Calculated properties

At the GFN1-xTB (tight binding) level, trigonal ordered Si0.5Ge0.5C in #157 shows a GeC–SiC mixing energy (P-6m2 endmembers as reference) of -60.28 meV per atom.